Computed values

Calculations on KBaBi (space group F$\bar{4}$3m, #216) with PBEsol (remark: without LO-TO splitting) yield a maximum zone-center phonon frequency (no LO-TO splitting) of 110 cm-1.